(010)-oriented TaRu6Ga5 surface in Cmmm, No. 65, 19.2-Å-thick slab by r2SCAN => work function 4.7 eV